Formula & Symmetry & Case & Functional & Remark & Result \\
\hline
ditantalum nitride & #164 & freestanding [2$\bar{1}$$\bar{1}$0]-oriented nanowire, 0.81 nm in diameter,, longitudinal transport at 300 K, one 12-atom Ta$_{8}$N$_{4}$ unit per period, from projections onto atom-centered spheres & DFT (r2SCAN) & magnetic here, unlike the bulk, perhaps spuriously & G$_{undercoordinated}$/G$_{total}$ (ballistic) 60.0 % \\
Al$_{3}$Cu$_{2}$ & #164 & freestanding (0001) thin film (t = 2 nm), 20 atomic layers, Al termination top and bottom, bulk-truncated d$_{12}$(Al–Cu) = 0.95 Å, 300 K, I ∥ [11$\bar{2}$0], site-projected within atomic spheres & DFT (r2SCAN) & magnetic here, unlike the bulk, perhaps spuriously; another spin state competes & G$_{layer}$/G$_{total}$ (ballistic, layer 7 from the top, Cu) 7.2 %; G$_{layer}$/G$_{total}$ (ballistic, layer 8 from the top, Al) 2.1 %; G$_{layer}$/G$_{total}$ (ballistic, layer 9 from the top, Cu) 6.8 %; G$_{layer}$/G$_{total}$ (ballistic, layer 10 from the top, Al) 2.7 % \\
zirconium trialuminide & #139 & freestanding (101) thin film (t = 0.83 nm), D0₂₃ structure, symmetric Al-terminated slab of 17 layers, cut 0.49 Å above the next Al atomic plane, T = 300 K, transport direction [010], resolved by projection within atomic spheres & DFT (r2SCAN) & - & G$_{layer}$/G$_{total}$ (ballistic, layer 7 from the top, Al) 1.3 %; G$_{layer}$/G$_{total}$ (ballistic, layer 8 from the top, Al) 2.1 %; G$_{layer}$/G$_{total}$ (ballistic, layer 9 from the top, Al) 1.3 % \\
hafnium nitride & #225 & freestanding (111) thin film (t = 1.69 nm), 13 atomic layers, Hf-terminated on both sides, T = 300 K, transport along [10$\bar{1}$], projected onto atomic spheres & DFT (r2SCAN) & magnetic here, unlike the bulk, perhaps spuriously; functionals differ widely on its moments & G$_{layer}$/G$_{total}$ (ballistic, layer 1 from the top, Hf) 15.9 %; G$_{layer}$/G$_{total}$ (ballistic, layer 2 from the top, N) 1.8 %; G$_{layer}$/G$_{total}$ (ballistic, layer 3 from the top, Hf) 5.4 %; G$_{layer}$/G$_{total}$ (ballistic, layer 4 from the top, N) 2.3 %; G$_{layer}$/G$_{total}$ (ballistic, layer 5 from the top, Hf) 15.1 %; G$_{layer}$/G$_{total}$ (ballistic, layer 6 from the top, N) 3.1 % \\
diplatinum silicide & #139 & freestanding (112) thin film (t = 1.83 nm), 9 atomic layers thick, [11$\bar{1}$] transport at 300 K, states projected onto atom-centered spheres & DFT (r2SCAN) & - & relative contribution of atomic layer 1 from the top (platinum and silicon) to the ballistic conductance 12.7 %; relative contribution of atomic layer 2 from the top (platinum and silicon) to the ballistic conductance 10.1 %; relative contribution of atomic layer 3 from the top (platinum and silicon) to the ballistic conductance 10.5 %; relative contribution of atomic layer 4 from the top (platinum and silicon) to the ballistic conductance 10.9 %; relative contribution of atomic layer 5 from the top (platinum and silicon) to the ballistic conductance 11.7 % \\
copper dialuminide & #140 & freestanding (110) thin film (t = 4.8 nm), 45-layer slab, Al-terminated on both sides, outermost Al–Al interlayer spacing 1.35 Å before relaxation, transport along [001] at 300 K, projected onto atomic spheres & DFT (r2SCAN) & - & G$_{layer}$/G$_{total}$ (ballistic, layer 37 from the top, Al) 2.0 %; G$_{layer}$/G$_{total}$ (ballistic, layer 38 from the top, Al) 1.0 %; G$_{layer}$/G$_{total}$ (ballistic, layer 39 from the top, Cu) 4.9 %; G$_{layer}$/G$_{total}$ (ballistic, layer 40 from the top, Al) 1.0 %; G$_{layer}$/G$_{total}$ (ballistic, layer 41 from the top, Al) 2.0 %; G$_{layer}$/G$_{total}$ (ballistic, layer 42 from the top, Al) 0.9 % \\
Ru & P63/mmc & free-standing 0.68 nm thick (11-20) film, 5 atomic layers, with 5 N atoms/nm² adsorbed in an ordered layer on the top face, 300 K, current along [0001], by projection on atomic spheres & DFT (r2SCAN) & magnetic here, unlike the bulk, perhaps spuriously; functionals differ widely on its moments & fraction of the ballistic conductance carried by the adsorbed N atoms 1.7 %; layer-resolved ballistic conductance fraction (layer 1 from the top) 23.8 %; layer-resolved ballistic conductance fraction (layer 2 from the top) 15.1 %; layer-resolved ballistic conductance fraction (layer 3 from the top) 17.8 %; layer-resolved ballistic conductance fraction (layer 4 from the top) 17.1 %; layer-resolved ballistic conductance fraction (layer 5 from the top) 24.5 % \\
Al2Sc & Fd-3m & free-standing 1.53 nm thick (111) film, 13 atomic layers, both faces Al-terminated and cut 1.64 Å above the next Sc layer, 300 K, current along [10-1], by projection on atomic spheres & DFT (r2SCAN) & - & G$_{layer}$/G$_{total}$ (ballistic, layer 7 from the top, Al) 1.1 % \\
Co & P63/mmc & free-standing 1.52 nm diameter [2-1-10] nanowire, 43 atoms per repeat, 300 K, current along the wire, by projection on atomic spheres & DFT-PBEsol & a lower magnetic state may have been missed & G$_{undercoordinated}$/G$_{total}$ (ballistic) 52.0 % \\
vanadium disilicide & #180 & freestanding (10$\bar{1}$0) thin film (t = 1.13 nm), 17-layer slab, Si-terminated on both sides, outermost Si–Si interlayer spacing 0.64 Å before relaxation, transport along [1$\bar{2}$10] at 300 K, projected onto atomic spheres & DFT (r2SCAN) & magnetic here, unlike the bulk, perhaps spuriously; functionals differ widely on its moments & G$_{layer}$/G$_{total}$ (ballistic, layer 1 from the top, Si) 3.5 %; G$_{layer}$/G$_{total}$ (ballistic, layer 2 from the top, Si) 0.9 %; G$_{layer}$/G$_{total}$ (ballistic, layer 3 from the top, V) 18.8 %; G$_{layer}$/G$_{total}$ (ballistic, layer 4 from the top, Si) 0.7 %; G$_{layer}$/G$_{total}$ (ballistic, layer 5 from the top, Si) 0.8 %; G$_{layer}$/G$_{total}$ (ballistic, layer 6 from the top, V) 10.6 % \\
niobium disilicide & #180 & freestanding (10$\bar{1}$0) thin film (t = 1.62 nm), 23-layer slab, Si-terminated on both sides, outermost Si–Si interlayer spacing 0.66 Å before relaxation, transport along [1$\bar{2}$10] at 300 K, projected onto atomic spheres & DFT (r2SCAN) & - & G$_{layer}$/G$_{total}$ (ballistic, layer 13 from the top, Si) 0.8 %; G$_{layer}$/G$_{total}$ (ballistic, layer 14 from the top, Si) 0.5 %; G$_{layer}$/G$_{total}$ (ballistic, layer 15 from the top, Nb) 14.4 %; G$_{layer}$/G$_{total}$ (ballistic, layer 16 from the top, Si) 0.6 %; G$_{layer}$/G$_{total}$ (ballistic, layer 17 from the top, Si) 1.1 %; G$_{layer}$/G$_{total}$ (ballistic, layer 18 from the top, Nb) 7.2 % \\
dimolybdenum nitride & #141 & freestanding (101) thin film (t = 1.12 nm), 18 atomic planes, top and bottom Mo-terminated, each 0.94 Å from the next Mo/N plane as cut, 300 K, [010] transport direction, from projections on atom-centered spheres & DFT (r2SCAN) & - & G$_{layer}$/G$_{total}$ (ballistic, layer 1 from the top, Mo) 11.6 %; G$_{layer}$/G$_{total}$ (ballistic, layer 2 from the top, Mo) 6.0 %; G$_{layer}$/G$_{total}$ (ballistic, layer 3 from the top, N) 1.6 %; G$_{layer}$/G$_{total}$ (ballistic, layer 4 from the top, N) 0.8 %; G$_{layer}$/G$_{total}$ (ballistic, layer 5 from the top, Mo) 6.2 %; G$_{layer}$/G$_{total}$ (ballistic, layer 6 from the top, Mo) 7.0 % \\
tantalum phosphide & #109 & freestanding (001) thin film (t = 1.14 nm), 8-atomic-layer slab with different top and bottom surfaces, ordered adsorption of N at 9 atoms nm⁻² on the Ta-terminated top, at 300 K, in-plane transport along the better-conducting <100> direction, site-projected within atomic spheres & DFT (r2SCAN) & - & G$_{layer}$/G$_{total}$ (ballistic, layer 6 from the top, P) 2.7 %; G$_{layer}$/G$_{total}$ (ballistic, layer 7 from the top, Ta) 16.2 %; G$_{layer}$/G$_{total}$ (ballistic, layer 8 from the top, P) 10.0 % \\
Al3Ti & I4/mmm & free-standing 1.13 nm thick (101) film, D022 structure, 13 atomic layers, both faces Al-terminated and cut 0.87 Å above the next Al layer, 300 K, current along [010], by projection on atomic spheres & DFT (r2SCAN) & - & G$_{layer}$/G$_{total}$ (ballistic, layer 7 from the top, Ti) 26.2 % \\
niobium arsenide & #109 & freestanding (001) thin film (t = 2.95 nm), 20-atomic-layer film with inequivalent surfaces, ordered H overlayer (8.3 atoms nm⁻²) on the Nb-terminated top side, at 300 K, current parallel to the less conductive in-plane <100> axis, atomic-sphere projection & DFT (r2SCAN) & magnetic here, unlike the bulk, perhaps spuriously; its moments are unsure; functionals differ widely on its moments; not relaxed again in its lowest spin state; another spin state competes & fraction of the ballistic conductance carried by the adsorbed H atoms 0.1 %; G$_{layer}$/G$_{total}$ (ballistic, layer 1 from the top, Nb) 18.8 %; G$_{layer}$/G$_{total}$ (ballistic, layer 2 from the top, As) 1.4 %; G$_{layer}$/G$_{total}$ (ballistic, layer 3 from the top, Nb) 9.2 %; G$_{layer}$/G$_{total}$ (ballistic, layer 4 from the top, As) 0.8 %; G$_{layer}$/G$_{total}$ (ballistic, layer 5 from the top, Nb) 5.7 % \\
tantalum nitride & #225 & freestanding (111) thin film (t = 1.91 nm), 15 atomic layers, Ta-terminated on both sides, T = 300 K, transport along [10$\bar{1}$], projected onto atomic spheres & DFT (r2SCAN) & - & G$_{layer}$/G$_{total}$ (ballistic, layer 1 from the top, Ta) 9.7 %; G$_{layer}$/G$_{total}$ (ballistic, layer 2 from the top, N) 2.6 %; G$_{layer}$/G$_{total}$ (ballistic, layer 3 from the top, Ta) 9.6 %; G$_{layer}$/G$_{total}$ (ballistic, layer 4 from the top, N) 2.0 %; G$_{layer}$/G$_{total}$ (ballistic, layer 5 from the top, Ta) 12.0 %; G$_{layer}$/G$_{total}$ (ballistic, layer 6 from the top, N) 2.0 % \\